Crystal & Space group & Case & Functional & Remark & Result \\
\hline
orthorhombic LaYGe₃ & Cmcm & - & GGA-PBEsol & - & N(E) within ~0.2 eV of EF 0.559 states/eV per atom \\
monoclinic Ti₃GeO₈ & P2 & neutral interstitial O, 24 atoms/cell & HSE & - & largest host-atom relaxation distance 0.518 Å \\
rhombohedral AgCu₃Al₃(112̄0) surface & R3m & 6.9 Å thin film & r²SCAN & - & N(E) within ~0.2 eV of EF 0.345 states/eV per atom \\
monoclinic Mn₂GeBr₆ & C2/m & nanosheet, layer number N = 1 & LDA+U & - & ionization potential 6.57 eV \\
WPdNi6 & P4/mmm & - & GGA-PBEsol & - & a 3.587 Å; length of lattice vector c 7.150 Å \\
monoclinic MgZn₃S₂Te₂ & Pm & - & PET-OMat-S (machine-learned potential) & - & formation energy from the elements -0.68 eV/atom \\
TaPd3 & P63/mmc & (0001) surface, 11.5 Å film & HSE & doubtful: it includes the strain energy of another functional's geometry & E_surf 1.78 J m⁻² \\
tetragonal ZrTiSi(100) surface & P4/nmm & 7.5 Å thin film & r²SCAN & - & nearest-neighbor distance averaged over all atoms 2.653 Å; slab thickness d between the centres of the outermost atoms 5.826 Å; shortest interatomic distance d_min 2.607 Å \\
monoclinic K₂MgZrSe₂S₂ & P2/m & - & DFT-LDA & doubtful: it includes the strain energy of another functional's geometry & energy relative to the composition-weighted average of K₂MgZrS₄ and K₂MgZrSe₄ in their P2/m forms 3.848 meV atom⁻¹ \\
cubic AuZn(001) surface & P2₁3 & 5.0 Å thin film & GGA-PBEsol & - & work function Φ 4.76 eV \\
rhombohedral NiF₃ (nickel trifluoride) & R3̄ & - & HISS & doubtful: the result may owe much to the strain of another method's geometry & calculated VBM–CBM gap 1.32 eV \\
orthorhombic InGaSSe(100) surface & Pmn2₁ & 5.8 Å thin film & DFT-LDA & - & calculated lowest direct band-gap energy E_dir 0.601 eV \\
tetragonal FeCo₂Pt & P4/mmm & - & MS-B86bl & - & N(E) within ~0.4 eV of EF 0.777 states/eV per atom; spin polarization near the Fermi level -51.25 %; largest atomic spin magnetic moment 2.951 μ_B \\
CsKC2 & Pnma & - & HISS & - & calculated VBM–CBM gap 5.35 eV \\
Ga2AlP2As & P3m1 & Sn substituting for P (site 3 of 4), 1 in 12 & MS2 & doubtful: it includes the strain energy of another functional's geometry & ΔE_sub 2.12 eV \\
Hf2Mo3Si4 & P21/c & (010) surface, 13.4 Å film & rev-vdW-DF2 & - & N(E) within ~0.2 eV of EF 0.560 states/eV per atom \\